First-principles data

Calculations on amorphous La2O3-ZrO2 (42.9 mol% La2O3, balance ZrO2) with r2SCAN with HSE06's shift (remark: a learned potential made the glass) yield a computed optical band gap E_g from the Tauc plot of 5.19 eV and a refractive index at a wavelength of 633 nm of 2.110.